[PBEsol] monoclinic ordered Mg0.75Zn0.25O (space group C2/c, monoclinic): mean atomic volume = 9.4 Å³ per atom
[HSE06@PBE] hexagonal ordered AlSe0.5S0.5 (space group P-6m2, hexagonal), (0001)-plane biaxial strain: +1.5%: computed bandgap energy = 1.89 eV
[r2SCAN] rhombohedral NaTaN2 (space group R-3m, rhombohedral), +4.5% equibiaxial strain in (0001), other strain components zero: computed bandgap energy = 1.78 eV
[HSE06] monoclinic Zn2CdHgTe4 (space group Cm, monoclinic): computed bandgap energy = 1.32 eV
[WC] PbRu3O8 (space group C2/m): D(E) averaged from about 0.4 eV below to about 0.4 eV above E_F = 0.593 states/eV per atom
[r2SCAN] trigonal In3AlGa2N6 (space group P31m, trigonal): electron band mass = 0.12 m0
[MEAM (force field)] monoclinic Si5C3 (space group Pm, monoclinic), +2% strain along [100], no Poisson relaxation: E_strained − E_unstrained = 3.778 meV atom⁻¹, uniaxial stress (+ tensile, − compressive) = 4.748 GPa
[HSE06+D3(BJ)] orthorhombic ZnGeCS (space group Pmm2, orthorhombic): computed smallest valence-to-conduction band gap at the same k-point = 1.796 eV